Calculated properties

Compound  Space group  Case  Functional  Remark  Result
amorphous In-Ga mixed oxide with a molar In-to-Ga ratio of 1:5  -  O atom (bonded to 3 Ga; 2.23 Å from the defect) at an O vacancy holding one H (charge -1; as H on metal; the missing O was bonded to 1 In and 2 Ga; nearest metals Ga at 1.6 Å, In at 1.7 Å, Ga at 2.2 Å, Ga at 3.3 Å and In at 3.4 Å)  HSE06 on r2SCAN geometries  such values missed their lab check; a learned potential made the glass; metals trap two of the electrons, and in HSE06 such forms are almost never as stable as charge +1; includes a lasting rearrangement of the glass  electric quadrupole coupling constant C_Q of the O-17 nucleus 4.87 MHz
gallium(III) nitride  -  manganese–vacancy complex (Mn_Ga–v_Ga), charge -2, spin 3/2, about Cs symmetry, nucleus: Ga with 4 N at 1.94 to 1.95 Å, 3.2 Å from the atom with the most spin, mean of 2 alike, the higher in isotropic coupling's size of 2 such  DD-PBE0 on HSE06 geometries  may be spin-contaminated; the isotropic part lacks core polarization  A_iso(⁶⁹Ga) 17.2 MHz; Ga-69 dipolar hyperfine constant A_dip (A∥ = A_iso + 2A_dip) 1.39 MHz
pristine monoclinic HfO₂(001)  -  C atom (bonded to 3 H and C; one of 2 alike) of intact adsorbed iPrOH, surface coverage 0.95 nm⁻²  PBEsol ΔSCF on r2SCAN+rVV10 geometries  its lab check passed, but had no case like this; the surface is metastable, as it has a lower form; at best metastable, as a reacted form is lower; a bond of the surface opens  C 1s binding energy (referenced to the vacuum level of the adsorbate-free surface, calibrated to one measured line) 290.62 eV
bixbyite indium sesquioxide  Ia3̄  substitutional manganese impurity at the indium site, C2-symmetric In site, charge +1, 3 unpaired electrons, free-carrier scattering excluded, 1×10²⁰ defects cm⁻³  HSE06 (partly with r2SCAN force constants) + T-matrix and Boltzmann transport  the same calculation in r2SCAN missed its lab check on dopants that give free carriers; leaves out scattering by the defect's spin or reorientation  mean rate of pure mass-difference scattering of phonons by defects at 0.5 THz 0.0039 ns⁻¹; mean rate of pure mass-difference scattering of phonons by defects at 1 THz 0.060 ns⁻¹; mean rate of pure mass-difference scattering of phonons by defects at 1.5 THz 0.30 ns⁻¹; mean rate of pure mass-difference scattering of phonons by defects at 2 THz 0.94 ns⁻¹; mean rate of pure mass-difference scattering of phonons by defects at 3 THz 5.4 ns⁻¹; mean rate of pure mass-difference scattering of phonons by defects at 4 THz 22 ns⁻¹
an extra Co atom in amorphous HfAl2O5  -  Fermi level at mid-gap  DD-PBE0 on r2SCAN geometries  not checked against measurements; a learned potential made the glass  energetically favored charge state 2 e
hexagonal hafnium metal  P6₃/mmc  dissolved K  optB86b-vdW on r2SCAN geometries  the same calculation in r2SCAN missed its lab check on differences between solutes  equilibrium Ea for diffusion via vacancies, from the ground-state site 2.92 eV
α-cristobalite SiO2(101) with 4.9 single silanols per nm²  -  band of the O-H stretch of hydrogen-bonded OH bonded to In and Si (one mode per cell) at the reacting site after the step In-O-H* + HfCl4 → In-O-HfCl3* + HCl (earlier: InMe3 binds at O-H and loses Me as CH4, then H2O replaces the grafted group's Me with OH, releasing CH4 (twice)), 1.6 nm² cell  r2SCAN+rVV10  the product may have lower forms  mean internuclear distance r of the bonds taking part in the stretch 0.989 Å; k∥ (Cartesian, interatomic, along the bond) 36.9 eV/Å²; dHB(H···Cl) 2.10 Å
surface reaction SiH₂Cl₂* → SiH₂Cl* + Cl* over CoSi(100) (Co/Si termination) at an iPr-amd coverage of 1.3 per nm²  -  1.56 nm² cell, iPr-amd: N,N'-diisopropylacetamidinate  harmonic transition-state theory on RPBE//rev-vdW-DF2  the barrier may be too high, as the path starts above the reactants' lowest state  300 °C reverse rate constant per site at unit coverages, log10(k/s⁻¹) 3.0; log10 of the reactive uptake coefficient at 300 °C, excluding site blocking by the layer -8.5
zinc and titanium co-doped AlN, hexagonal BN-like polymorph with planarity enforced, 16.7% and 16.7% of cation sites respectively  -  wz (0001) in-plane lattice, ε∥ = +2%, 1 SQS, Al₃₂Zn₈Ti₈N₄₈  r²SCAN  not checked against measurements  lattice parameter a 3.231 Å; lattice constant c 4.418 Å
clean C54 TiSi₂(001) surface  -  N atom (in C3H8N; bonded to 2 C, and to Ti of the surface) of reacted Ti(NEtMe)4 (split into C9H24N3Ti (on Si and Ti) and C3H8N (on Ti)), surface coverage 0.64 nm⁻²  r2SCAN ΔSCF on r2SCAN+rVV10 geometries  not checked against measurements; the thin slab distorts; the surface is metastable, as it has a lower form; other products may be lower  core-level N 1s binding-energy shift (relative to N bonded to 2 C and Ti in gaseous Ti(NEtMe)4, after adding the adsorbate-free surface's work function) -1.35 eV; initial-state part of the N 1s shift (relative to N bonded to 2 C and Ti in gaseous Ti(NEtMe)4, after adding the adsorbate-free surface's work function) 0.93 eV; final-state (screening) part of the N 1s shift (relative to N bonded to 2 C and Ti in gaseous Ti(NEtMe)4, after adding the adsorbate-free surface's work function) -2.28 eV
reaction Ir(MeCp)(cod)* → Ir(cyclo[CCH2CH2CHCHCH2CH2CH])(MeCp)* + H* on Ir(211) precovered with 7.7 NH per nm²  -  1.82 nm² cell, cod: 1,5-cyclooctadiene  optB88-vdW//rev-vdW-DF2  the same calculation in rev-vdW-DF2 missed its lab check on clean surfaces' barriers; any barrier to entering the layer is left out; DFT didn't follow the whole path  transition-state level on the energy profile, with the gas-phase reactant as zero 0.10 eV
zinc-blende ZnS  F-43m  interstitial Co  DD-RSH-CAM  a lower state may be missing; a further charge may be stable; this method missed its lab check  maximum stable charge state 2 e; minimum stable charge state 0.00 e
intermediate 1 in the scission of the Al-As bond of AlAs (cluster model Al(OH)₂(H₂O)-AsH₂) by HF in an aqueous medium  -  3 further explicit waters, etchant at 1 mol/L, a path on which the metal first binds the new group; at this point: with the bond whole and a new group other than water on the metal  B3LYP-D4/C-PCM  -  distance between the central Al and the leaving As 2.445 Å; new-bond length d(Al–F) 1.711 Å; entering group–reaction centre–leaving group bond angle 113 °
N on O's site with added H near the interface of amorphous Al2O3 on amorphous In3GaZn2O8  -  2.4 Å into the amorphous In3GaZn2O8 from interface 1  HSE  one site in one model; the passivant doesn't stay bonded at the defect; its depth differs with its charge; this method missed its lab check  isotropic hyperfine coupling constant A_iso of the 14N nucleus with the most spin density, charge state +4 36.7 MHz
aluminium nitride  -  zirconium–nitrogen complex (Zr_Al–Nᵢ), charge +1, spin 1/2, about C1 symmetry, nucleus: Zr with 6 N at 2.03 to 2.66 Å, part of the defect, 2.06 Å from the atom with the most spin  HSE  -  Nf↑ − Nf↓ in the atom's PAW sphere 0.001 electrons
cubic aluminium antimonide  F4̄3m  recoiling Sb atom, struck atom bonded to 4 Al, 17.2 eV transferred, single event, 144 atoms per cell, 0 K, initial momentum along [-0.2 -1 -0.57], 29° off the direction to a bonded atom, Al lying 2.3 Å downrange at a lateral offset of 1.3 Å  r²SCAN  not checked against measurements  max. PE over trajectory frames (perfect lattice taken as zero) 14.46 eV
bare Ag(111)  -  ordered monolayer of C6H6O (R-OH → RO* + ½ H2, R = phenyl), 4.63 molecules per nm², 2 per cell  rev-vdW-DF2  this kind of calculation missed its lab check  monolayer thickness d between the uppermost atoms of the uncoated substrate and of the molecules, neglecting H 5.7 Å
Ta(CH₃)Cl₄ + HCl → TaCl₅ + CH₄ (gas-phase protonolysis)  -  -  ωB97M-V//ωB97X-D3(BJ)  this method missed its lab check on activation energies  ΔH‡(298 K) relative to separated reactants on the singlet surface 30.9 kJ mol⁻¹
amorphous Si3N4 with 4.3 NH2 and 4.3 NH per nm²  -  etch step (*N)2SiF2 + HCl(g) → (*N)SiClF2 + *NH (HCl breaking the Si-N back bond; once the site has reacted with 1 HF), at the Si that starts bonded to F at 1.59, F at 1.61, N at 1.73 and N at 1.75 Å, whose 1.73 Å bond breaks, 1.16 nm² cell  rev-vdW-DF2//r2SCAN+rVV10  r2SCAN+rVV10 missed its lab check on barriers; a higher saddle may lie on the way; a proton is already shared or passed in the adsorbed state; its edge-sharing tetrahedra may be unusually reactive; one patch of a glass that a learned potential made; one site of one small amorphous model; the surface is metastable, as it has a lower form  intrinsic activation barrier (referenced to the adsorbed reactants) 1.70 eV
uncovered (110) face of molybdenum  -  band of the symmetric C-H stretch of CH2 bonded to C and Ru (mixed with the antisymmetric C-H stretch of CH3 bonded to C; 2 modes per cell) at the reacting site after the step Ru(dmbd)(CO)3 → Ru(dmbd)(CO)2* + CO* (dmbd = 2,3-dimethylbutadiene), lateral cell size 1.1 nm²  GGA-PBEsol  the product may have lower forms  mean internuclear distance r of the bonds taking part in the stretch 1.096 Å
alpha-aluminium oxide  R3̄c  interstitial tantalum atom, charge 0, spin 1/2, about C1 symmetry, nucleus: Al with 6 O at 1.83 to 2.05 Å, 2.96 Å from the atom with the most spin  DD-PBE0 on HSE06 geometries  -  ²⁷Al quadrupolar coupling constant -5.67 MHz; integrated spin magnetization in the atom's Voronoi volume 0.004 electrons
gaseous CuH(hfac)  -  name: (hexafluoroacetylacetonato)hydridocopper  G0W0@ωB97X-D3(BJ)//ωB97X-D3(BJ)  not checked against measurements  binding energy of the occupied level numbered 13 from the HOMO, degenerate sets counted once 14.7 eV; binding energy of the occupied level numbered 14 from the HOMO, degenerate sets counted once 15.0 eV; binding energy of the occupied level numbered 15 from the HOMO, degenerate sets counted once 15.2 eV; binding energy of the occupied level numbered 16 from the HOMO, degenerate sets counted once 15.2 eV; binding energy of the occupied level numbered 17 from the HOMO, degenerate sets counted once 15.3 eV; binding energy of the occupied level numbered 18 from the HOMO, degenerate sets counted once 15.5 eV
zircon (ZrSiO₄)  -  substitutional nitrogen impurity at the oxygen site, charge +3, spin 1, about C1 symmetry, nucleus: O with 1 Si at 1.63 Å and 2 Zr at 2.17 to 2.23 Å, 2.95 Å from the atom with the most spin  r2SCAN on HSE06 geometries  this charge is never the stable one; a lower, rearranged state exists; in a test radical the isotropic part was over 25% off the all-electron value  ¹⁷O isotropic hyperfine coupling constant -2.42 MHz; axial component of the ¹⁷O hyperfine tensor, (A∥ − A_iso)/2 -1.59 MHz
Ge-Ge bond oxidation by aqueous Br₂ in wet etching of germanium (modeled as a Ge(GeH₃)(OH)₂-GeH₃ cluster)  -  +3 explicit H2O, 1 M etchant, 1-step oxidation  PBE0-D3(BJ)/SMD//B3LYP-D4  this method missed its lab check; the change with temperature is unreliable; ωB97M-V's barriers for Ge and SiGe are far above those from measured etch rates  base-10 logarithm of the per-bond Eyring rate in s⁻¹ at 80 °C and an etchant concentration of 1 mol L⁻¹ 3.2
tetragonal perovskite barium titanium oxide  -  interstitial palladium atom  DD-RSH-CAM  the perfect host is probably unstable at 0 K; a lower state may be missing; less sure for a partly filled d or f shell; this method missed its lab check  charge-state transition level (+/2+) referenced to the VBM 3.40 eV; charge-state transition level (+/2+) under the CBM 0.91 eV; charge-state transition level (0/+) referenced to the VBM 3.99 eV; charge-state transition level (0/+) under the CBM 0.32 eV
the reaction Si2H6* → SiH3SiH2* + H* on Si-terminated PtSi(011) (axes b < a < c) precovered with 15.8 Si per nm²  -  1.58 nm² cell  r2SCAN+rVV10//rev-vdW-DF2  not checked against measurements; the surface itself rearranges; the layer rearranges into a lower form than its reference; an adsorbed state may be short-lived; the search may have missed a lower arrangement of the layer  energy of reaction with all species adsorbed separately -1.29 eV
reaction Ni(tmeda)(C2H4)Cl* → Ni(tmeda)Cl* + C2H4* on Al-terminated NiAl(100)  -  tmeda: tetramethylethylenediamine  RPBE//rev-vdW-DF2  a bond is so stretched that an adsorbate may be little more than its pieces; an earlier saddle may be higher; further bonds break past the saddle; the top lies below the separated reactants or products  transition-state energy relative to the adsorbed reactant -0.23 eV
Ge (Fd-3m) substitutionally doped with 1.4×10²¹ cm⁻³ V (3.12 at.%)  -  periodic charge-neutral doping, pristine r2SCAN lattice constants, SOC not included, using the L-valley conduction band edge  r²SCAN  not checked against measurements  valence band maximum minus Fermi energy for the pristine crystal with an equal number of holes in the rigid-band picture 0.495 eV; density of states at the Fermi energy for a rigid-band model of the pristine host with equal hole density 4.8e+21 per eV per cm³
amorphous As₂Se₃ network  -  reaction As-Se + H2 → As-H + H-Se of one molecule with one As-Se bond, one bond chosen as representative, 2.42 Å long, coordination 3 Se at the attacked As and 2 As at the leaving Se, angle at that Se 91°  PBE0-D3(BJ) on r2SCAN+rVV10 geometries  a learned potential made the glass  theoretical Γ-point band gap of the cell before the molecule is introduced 2.72 eV; theoretical Γ–Γ gap of the periodic cell at the reactant-complex geometry 2.71 eV
TiN(111), with a full layer of O in the places of the next N, and H on one O in three  -  surface O atom (bonded to 3 Ti, and to Hf of the adsorbate; 0.2 Å above the adsorbate-free surface's top heavy atom) beside reacted Hf(NEtMe)4 (turned into C12H35HfN4 (with H3 from the slab, on O)), coverage 0.62 per nm²  RPBE ΔSCF on r2SCAN+rVV10 geometries  its lab check passed, but had no case like this; an idealized termination; other products may be lower; the hole is probably overscreened in this small cell  O 1s BE (vs. EF, one-point calibration to experiment) 531.18 eV
4H-carborundum  -  substitutional chlorine impurity at the carbon site, 4H polytype, charge +1, Cs symmetry, atom: the defect's Cl, with 4 Si as neighbours  r²SCAN  the ground state's spin is unsure  highest single-atom vibrational wavenumber with all other atoms frozen 297 cm^-1; ν̃_E (intermediate-stiffness axis, all other atoms fixed) 292 cm^-1; Einstein wavenumber along the softest principal axis (all other atoms fixed) 264 cm^-1; highest local vibrational mode (LVM) frequency with only this atom allowed to move (96-site supercell, single-k-point sampling) 294 cm^-1
Si dangling bond (backed by three Si) with added NH2 near the interface of nitrided SiO2 on Si(001)  -  at a depth of 1.4 Å in the Si from interface 1  r²SCAN  one site in one model; its depth differs with its charge; this method missed its lab check  relaxed N-H bond length, charge 0 1.007 Å; ωe of the N-H stretch, charge state 0 3612 cm^-1; anharmonic N–H stretching frequency, charge state 0 3471 cm^-1; harmonic N–deuterium stretch wavenumber, q = 0 2640 cm^-1; anharmonic N–D stretching-mode wavenumber (q = 0) 2564 cm^-1